[r²SCAN] cubic TaTiK₂O₆ (space group Fm3̄m): ΔH_f = -2.69 eV atom⁻¹
[r²SCAN] hexagonal SnCuLu (space group P6₃mc): electron-phonon resistivity at 300 K = 18.4 μΩ·cm
[r²SCAN] rhombohedral OsLiF₆ (space group R3̄): largest atomic spin magnetic moment = 1.676 μ_B
[HSE06] K2Ca2IBr5 (space group P1): volumetric mass density = 2.955 g/cm^3, mean nearest-neighbor separation = 2.995 Å, a-axis length = 7.640 Å, lattice parameter b = 7.786 Å, unit-cell edge length c = 8.561 Å, average distance from Br to its 4 nearest neighbors = 3.144 Å
[B3PW91] orthorhombic ordered Cd₀.₂Hg₀.₈Se₀.₆Te₀.₄ (space group Imm2), +1.6% biaxial strain in the (001) plane, other dimensions held: calculated E_g (direct) = 0.419 eV
[PET-OMAD-S (machine-learned potential)] cubic ordered Ta₀.₇₅Nb₀.₂₅ (space group Fm3̄m): bulk modulus K = 169 GPa
[PBEsol] tetragonal ordered Ta₂Ge₀.₅Si₀.₅ (space group I422): min. optical phonon freq. at Γ (imag. as negative) = 91.83 cm^-1, phonon-limited in-plane resistivity ρ_ab at 300 K = 52.20 μΩ·cm, phonon-limited resistivity along the c axis at 300 K = 34.95 μΩ·cm, total EPC strength λ = 0.432, conduction-electron mean free path at 300 K = 4.141 nm
[r²SCAN] cubic BiPbAu (space group F4̄3m): a-axis length = 7.006 Å, volumetric mass density = 11.84 g/cm^3, mean nearest-neighbor separation = 3.034 Å, average distance from Bi to its 4 nearest neighbors = 3.034 Å
[r²SCAN+rVV10] trigonal MoHfSe₂Te₂ (space group P3m1): min. optical phonon freq. at Γ (imag. as negative) = 23.37 cm^-1
[N12] monoclinic Li₃H₃P₂ (space group Pm): directional harmonic mean hole mass ⟨1/m_h*⟩⁻¹ = 0.696 m₀
[PBEsol] cubic Hg₃SbS₄ (space group P4̄3m): cell volume per atom = 27.4 Å³/atom
[r²SCAN+D3(BJ)] Cs3RbN6Br2 (space group P4): mean clamped-ion dielectric constant = 2.672, orientationally averaged refractive index in the long-wavelength limit = 1.635, double refraction (n_e − n_o) = -0.098
[LDA] trigonal RhLiNa₂H₆ (space group P3̄m1): ΔH_f = -0.49 eV atom⁻¹
[PBEsol] cubic LuSr₂PO₆ (space group Fm3̄m): ΔH_f = -2.95 eV atom⁻¹
[HSE06] cubic Hf3N4 (space group I-43d), +3% uniaxial strain along [110], other dimensions held (remark: without LO-TO splitting): highest phonon wavenumber at q = 0 (without LO–TO splitting) = 699 cm^-1
[HSE06+D3(BJ)] rhombohedral ordered InSbS₁.₅Se₁.₅ (space group R3m): ΔH_f = -0.49 eV atom⁻¹